hexagonal BeYB2 (space group #194) by r²SCAN → average volume per atom 12.1 A^3/atom
orthorhombic FeF2 (space group #61), start: HSE06 by G0W0@HSE06 → bandgap from single-shot GW on top of HSE06 5.59 eV, minimum spin-conserving direct band gap (HSE06+G0W0) 5.59 eV, spin splitting of the conduction band edge (HSE06+G0W0) 0.00 eV, valence band edge spin splitting (HSE06+G0W0) 0.00 eV